crystal	symmetry	method	V/N [Å³/atom]
monoclinic NbReSi<sub>4</sub>	C2/m	PBE	13.9